DFT results

With HSE, we obtain for an ultrathin sheet of GeCrTe3 (space group R-3) (1-layer) a largest spin moment on one atom of 3.341 μB.